Calculated properties

Calculations on (ethylcyclopentadienyl)(pyrrolyl)ruthenium adsorbed on bare tungsten(110) (10 Pa gas pressure, 1.13 nm² cell) with transition-state theory on r2SCAN+rVV10 (remark: crowded by its periodic images; the adsorbed molecule has a nearly broken bond) yield a log10 of the equilibrium fractional coverage by the intact molecule, ignoring reactions (250 °C) of 0.0.